First-principles data

According to PBE, YScAl₃N₅ [Imm2] has a hole effective mass (harmonic mean over directions) of 0.404 m₀.
At the PW91 level, SnGeCSiO8 [Imm2] (remark: doubtful) shows a hole effective mass (harmonic mean over directions) of 2.838 m₀.
At the PBE level, ordered CdS₀.₅Se₀.₅ [P3m1] shows a hole effective mass (harmonic mean over directions) of 0.235 m₀.
According to mBJ, ordered Hg₀.₂₅Mg₀.₃₇₅Zn₀.₃₇₅S₀.₅Se₀.₅ [P1] has a hole effective mass (harmonic mean over directions) of 0.566 m₀.
According to LDA (VWN), YSc2F9 [P-3m1] (remark: doubtful) has a hole effective mass (harmonic mean over directions) of 4.100 m₀.
According to PBE, Si₃Ge₂Sn [Imm2] (remark: doubtful: the gap is so narrow that the bands may be inverted) has a hole effective mass (harmonic mean over directions) of 0.126 m₀.
According to r2SCAN+D3(BJ), a sheet of HfZrS2Se2 [Cm] (2 layers) has a hole effective mass (harmonic mean over directions) of 0.232 m₀.
According to MS2, GaAlTe2 [P3m1] has a hole effective mass (harmonic mean over directions) of 0.397 m₀.
At the PBE+D3(BJ) level, Bi₃AsSe₆ [Cm] (remark: doubtful: the gap is so narrow that the bands may be inverted) shows a hole effective mass (harmonic mean over directions) of 0.442 m₀.
At the PBEsol+D3 level, ordered Mg₀.₇₅Zn₀.₂₅O [Cmmm] (remark: doubtful) shows a hole effective mass (harmonic mean over directions) of 1.251 m₀.
At the r2SCAN level, yttrium orthoaluminate [R32] (remark: doubtful) shows a hole effective mass (harmonic mean over directions) of 1.720 m₀.
At the PBEsol level, ordered In₀.₅Al₀.₂₅Ga₀.₂₅P₀.₇₅As₀.₂₅ [Amm2] shows a hole effective mass (harmonic mean over directions) of 0.168 m₀, a highest Γ-point phonon frequency of the simulation cell of 406.4 cm^-1 and an E_mix (ref. In₂Ga₂P₃As and In₂Al₂P₃As, both Amm2) of 4.872 meV/atom.
According to LDA, Cd4STeSe2 [Pm] (remark: doubtful) has a hole effective mass (harmonic mean over directions) of 0.120 m₀.
At the LDA level, a freestanding sheet of α-germanium monosulfide (2L) shows a hole effective mass (harmonic mean over directions) of 1.390 m₀.
At the revPBE level, ordered Al₀.₇₅In₀.₂₅Sb₀.₅As₀.₅ [Cmm2] shows a hole effective mass (harmonic mean over directions) of 0.146 m₀.
According to PBE, Ca2Pt3O8 [R-3m] has a hole effective mass (harmonic mean over directions) of 3.080 m₀.
According to r2SCAN+D3(BJ), ordered Sc₀.₄In₀.₂Al₀.₄N [Cm] has a hole effective mass (harmonic mean over directions) of 0.597 m₀.
At the PBE level, PbTiCl3I3 [P3] shows a hole effective mass (harmonic mean over directions) of 1.496 m₀.
According to r2SCAN, B₄Al₄P₆SbAs [Imm2] (remark: doubtful: the gap is so narrow that the bands may be inverted) has a hole effective mass (harmonic mean over directions) of 0.287 m₀.
According to PBEsol+D3, a freestanding sheet of brucite MgH₂O₂ (2L) has a hole effective mass (harmonic mean over directions) of 0.987 m₀.
According to LAK, MgCd₄HgSeS₅ [Cm] has a hole effective mass (harmonic mean over directions) of 0.494 m₀.
At the PBEsol level, YGaIn₄N₆ [P3̄m1] (remark: doubtful) shows a hole effective mass (harmonic mean over directions) of 1.314 m₀.
According to optB88-vdW, ordered Si₁.₅Ge₀.₅CO₂ [C2] (remark: doubtful) has a hole effective mass (harmonic mean over directions) of 1.062 m₀.
According to rev-vdW-DF2, a freestanding sheet of BiSbSeTe₂ [Pm] (2L) (remark: doubtful) has a hole effective mass (harmonic mean over directions) of 0.647 m₀.